Q: What does r²SCAN give for the nickel tin antimonide Ni3SnSb (No. 187)?
A: The incompressibility is 145 GPa.

Task: estimate the r²SCAN result for TlNbV2O8 (Pbcm).
Answer: incompressibility 16 GPa

Q: What does r²SCAN give for In3AlS6 (R3)?
A: The incompressibility is 87 GPa.

Q: What does r2SCAN+rVV10 give for AgZn4S4Cl (P213)?
A: The incompressibility is 43 GPa.

Q: What does r²SCAN give for the thallium cobalt rhodium oxide TlCoRhO4 (No. 11)?
A: The incompressibility is 81 GPa.

Q: What does r²SCAN give for PtPbBi intermetallic (No. 189)?
A: The incompressibility is 85 GPa.

Q: What does r²SCAN give for GdBeAlO4 (Pnma)?
A: The incompressibility is 179 GPa.

Q: What does r²SCAN give for Ir2Al2Si (P-3m1)?
A: The incompressibility is 209 GPa.

Task: estimate the r²SCAN result for Ta3WSiB4 (Pmmn).
Answer: incompressibility 294 GPa

Q: What does r2SCAN+rVV10 give for the radium tin oxide RaSnO3 (No. 194)?
A: The incompressibility is 142 GPa.

Task: estimate the r²SCAN result for NiCu4Zn (P-6).
Answer: incompressibility 164 GPa

Q: What does GGA-PBEsol give for PrYPt (Pnma)?
A: The incompressibility is 72 GPa.

Q: What does r²SCAN give for the nickel gallium silicide Ni3Ga2Si4 (No. 71)?
A: The incompressibility is 158 GPa.

Task: estimate the r2SCAN+rVV10 result for ordered Mg0.5Zn0.5BeTe2 (No. 82).
Answer: incompressibility 52 GPa

Q: What does r²SCAN give for Zr3CuBe5 intermetallic (No. 189)?
A: The incompressibility is 125 GPa.

Task: estimate the r²SCAN result for CrSn6Ge6Te13 (P1).
Answer: incompressibility 23 GPa

Q: What does r²SCAN give for LaOI (No. 166)?
A: The incompressibility is 22 GPa.

Task: estimate the r2SCAN+rVV10 result for L12 AgCu3.
Answer: incompressibility 151 GPa

Q: What does r2SCAN+U give for ZnV3O8 (C2/m)?
A: The incompressibility is 119 GPa.

Task: estimate the r²SCAN result for the cesium titanium oxide CsTi4O8 (No. 12).
Answer: incompressibility 66 GPa

Task: estimate the r2SCAN+rVV10 result for the barium iridium germanide BaIr2Ge2 (No. 139).
Answer: incompressibility 82 GPa

Task: estimate the r²SCAN result for Ta3W3Re2C5N3 (Pmm2).
Answer: incompressibility 394 GPa

Q: What does GGA-PBEsol give for Nb12Si11B (No. 38)?
A: The incompressibility is 201 GPa.

Q: What does r²SCAN give for the barium mercury zinc telluride BaHg3ZnTe5 (No. 198)?
A: The incompressibility is 18 GPa.